Computed values

## HfAu (space group P4/nmm)
r²SCAN results
formation energy per atom: -0.58 eV/atom

## Hf₈Rh₂AgAu (space group I4/mmm)
TM results
formation energy per atom: -0.43 eV/atom

## ZrTeHBr (space group R3m)
r²SCAN+D3(BJ) results
formation energy per atom: -1.21 eV/atom

## Pt7Pd (space group Fm-3m)
RPA@r²SCAN results
formation energy per atom: -0.06 eV/atom

## Sn5C4Ge (space group Cm)
r²SCAN results
formation energy per atom: 0.70 eV/atom

## CrFe₂Pd₂ (space group I4/mmm)
r²SCAN results
remark: doubtful
formation energy per atom: 0.06 eV/atom

## Ba₂Ca₂SbTe₂Cl (space group I4/mmm)
r²SCAN results
formation energy per atom: -1.87 eV/atom

## Nd₂BiO₂ (space group I4/mmm)
r²SCAN results
formation energy per atom: -2.61 eV/atom

## RbLiHgSe₂ (space group I4̄m2)
r²SCAN results
formation energy per atom: -1.03 eV/atom

## K4SiCN4 (space group C2/m)
PET-MAD-S 1.6 (machine-learned potential) results
formation energy per atom: -0.43 eV/atom

## Ti₃Se₂S₄ (space group C2/m)
rVV10 results
formation energy per atom: -1.32 eV/atom

## Cs2LiInCl6 (space group P-3m1)
LDA results
remark: doubtful: it includes the strain energy of another functional's geometry
formation energy per atom: -1.86 eV/atom